When NiCuSn in P4_2/mmc is calculated with DFT-r2SCAN, the nearest neighbours (Ni–Cu) is 2.51 Å and the nearest neighbours (Ni–Sn) is 2.51 Å.

When Ba2Ta15O32 in R-3 is calculated with DFT-r2SCAN, the shear modulus is 79.1 GPa, the Young's modulus is 201 GPa, the Poisson ratio is 0.27, the density is 9.30 g/cm³, the hydrostatic bulk modulus is 146 GPa and the universal anisotropy index is 0.16.

When Zr5Ru6Al in Immm is calculated with DFT-r2SCAN, the states at the Fermi level is 0.21 per eV per atom.

We ran DFT-r2SCAN on Ca2Ir in I4/mcm and found that its shear modulus is 26.9 GPa, its Young's modulus is 69.6 GPa, its Poisson ratio is 0.29, its density is 5.99 g/cm³, its hydrostatic bulk modulus is 55.9 GPa and its universal anisotropy index is 0.44.